Task: estimate the r²SCAN result for Co5Mg2B4 (space group Fmmm).
Answer: second-order elastic constant C44 133 GPa, second-order elastic constant C55 96.7 GPa and second-order elastic constant C66 77.9 GPa

Task: estimate the r²SCAN result for Ni2LaBaAs2 (space group P-3m1).
Answer: DOS-weighted average of E − E_F over occupied Ni 3d states -1.41 eV, occupation n_4s per As atom 1.6, DOS-weighted average of E − E_F over occupied As 4s states -10.79 eV, occupation n_4p per As atom 4.2 and DOS-weighted average of E − E_F over occupied As 4p states -2.98 eV

Q: What does r²SCAN+rVV10 give for Sr3B2Se6 (space group C2/c)?
A: The electron effective mass at 2° from the normal to the bc plane is 1.1 mₑ, the electron effective mass along [010] is 1.7 mₑ and the m_e* (2° from [001]) is 6.7 mₑ.

Task: estimate the r²SCAN+rVV10 result for Bi3HfSr (space group Pbcm).
Answer: ΔH_f -0.53 eV per atom

Q: What does r²SCAN give for Ag2TeF6 (space group P42/mnm)?
A: The m_e* (∥ ab) is 1.1 mₑ and the m_e*[001] is 15 mₑ.

Task: estimate the r²SCAN result for NbNi2Ir (space group Pmmn).
Answer: worst-axis resistivity scaling figure of merit ρ_0 × λ 26.6 ×10⁻¹⁶ Ω m²

Q: What does r²SCAN give for Zn9Au3Y2 (space group Cmcm)?
A: The worst-axis resistivity scaling figure of merit ρ_0 × λ is 20.6 ×10⁻¹⁶ Ω m².

Q: What does r²SCAN+U shifted to the HSE06 gap give for MgGe2VO6 (space group P21/c)?
A: The static refractive index n(0) is 1.86, the high-frequency dielectric constant is 3.44, the optical constant n at 589 nm is 1.88, the birefringence Δn at long wavelengths is 0.044, the refractive-index anisotropy at 589 nm is 0.040 and the lowest photon energy with direct absorption coefficient α_dir ≥ 1 μm⁻¹ is 1.68 eV.